1. Si3GeO8 (space group P-4): HSE06+BSE binding energy of the lowest direct exciton 1.782 eV, energy of the lowest bright exciton 5.413 eV, refractive index at 589 nm with excitons 1.588
2. CsI6LuRb2 (space group R3): PBEsol (remark: doubtful) electron effective mass 2.13 m_e
3. CsNaHgF6 (space group P312): HISS+SOC (remark: doubtful) computed smallest direct gap 1.420 eV
4. FrKBr2 (space group R-3m): TASK electron effective mass 0.43 m_e
5. BaCaAu4Si4 (space group Cmmm): LDA computed band gap 0.00 eV
6. AuCd-type NbPt, uniaxially strained by -1.6% along [001]: r2SCAN (remark: without LO-TO splitting) highest zone-center phonon 218 cm-1
7. Ni2PdPtSi2 (space group P4mm), uniaxially strained by -0.8% along [001]: PBEsol density of states within about 0.2 eV of the Fermi level 0.151 states/eV per atom, Drude plasma energy (mean over directions) 3.601 eV, Drude plasma energy (in the basal plane) 3.760 eV, Drude plasma energy (along c) 3.260 eV, resistivity times mean free path, ρλ (mean over directions) 27.29 10⁻¹⁶ Ω m², resistivity times mean free path, ρλ (in the basal plane) 24.82 10⁻¹⁶ Ω m²
8. CePd2Sb2Zr (space group P-3m1): LDA (remark: not the ground state) formation energy -0.86 eV/atom
9. BiFe2NbO6 (space group R3): r²SCAN+rVV10 density 7.121 g/cm³, mean distance to the nearest neighbour 2.029 Å, lattice constant a 5.526 Å, lattice constant c 13.48 Å, mean distance from the Fe site to its 3 nearest neighbours 2.076 Å
10. ilmenite nickel titanate, uniaxially strained by +3% along [1-100]: r²SCAN0 (remark: not the ground state) computed band gap 5.54 eV
11. CuHgNaSe4Sn (space group I-4), under biaxial strain of +2.4% in the (110) plane, other dimensions fixed: r2SCAN (remark: without LO-TO splitting) highest zone-center phonon 205 cm-1
12. ordered W0.5Mo0.5S2 (space group P-6m2), uniaxially strained by -1% along [11-20]: r²SCAN+D3(BJ) lowest optical phonon at the zone centre (negative if imaginary) 29.32 cm⁻¹
13. B5InSb6 (space group P3m1): LDA (remark: doubtful: it includes the strain energy of another functional's geometry) formation energy 0.42 eV/atom
14. Ru3Al5 (space group I4mm): LDA density of states within about 0.2 eV of the Fermi level 0.353 states/eV per atom
15. MoP2 (molybdenum diphosphide) (space group C2/m), ε_biax = -1.5% in the (001) plane: r²SCAN+D3(BJ) density of states within about 0.2 eV of the Fermi level 0.184 states/eV per atom, energy relative to the unstrained cell 7.748 meV/atom, mean in-plane stress, positive in tension -6.040 GPa
16. PdPtNi2 (space group P4/mmm), on the lattice of FePtNi2: r2SCAN density of states within about 0.2 eV of the Fermi level 1.157 states/eV per atom, mean Fermi velocity 3.285 10⁵ m/s, spin polarisation near the Fermi level -69.26 %, largest spin moment on one atom 0.881 μB
17. ordered Ga0.2In0.8As0.6P0.4 (space group R3m), at a pressure of 1 GPa: PBEsol lowest optical phonon at the zone centre (negative if imaginary) 32.36 cm⁻¹
18. Co4CuNi (space group F-43m), at the lattice parameters of TiNiCo4: MACE-MPA-0 (machine-learned potential) (remark: without LO-TO splitting) highest zone-center phonon 379 cm-1
19. ordered Zr0.5Ti0.5Si (space group P2_1/m): MS-PBEl volume 16.4 Å³/atom
20. InS (indium monosulfide) (space group Pnnm), ε_biax = -1.5% in the (010) plane: PBEsol (remark: doubtful: it relaxed to a cell whose proportions differ from the given one's by over 8%) static dielectric constant 20.1
21. WMoRuPt (space group Pmmm): HSE12s+SOC computed band gap 0.00 eV
22. AuCaCu2Y2 (space group I4mm), at the lattice parameters of CaY2Pt2Au: HSE06 computed band gap 0.00 eV
23. ordered Mg0.4Cd0.2Zn0.4Se (space group R3m), ε_biax = +0.5% in the (0001) plane: r2SCAN volume 25.5 Å³/atom
24. Na2SnF6 (sodium hexafluorostannate) (space group P-31m): SG4 shear modulus (Hill average) 21.69 GPa, Young's modulus (Hill average) 55.00 GPa, elastic constant C11 61.61 GPa, elastic constant C12 22.65 GPa, elastic constant C13 30.99 GPa